First-principles data

r2SCAN meta-GGA run on strontium indium gallium arsenide Sr3In4Ga2As6 (P63mc, #186), (10-10) facet finished: surface energy = 0.64 J/m2
r2SCAN meta-GGA run on thallium indium gallium telluride Tl2In4Ga4Te19 (P-4, #81), (100) facet finished: surface energy = 0.15 J/m2
r2SCAN meta-GGA run on LaSc(BO3)2 (R-3), (10-14) surface (remark: perhaps lowered by a distortion) finished: surface energy = 0.77 J/m2
r2SCAN+rVV10 run on Rb2BrCl5 (R-3m, #166), (10-11) facet finished: surface energy = 0.22 J/m2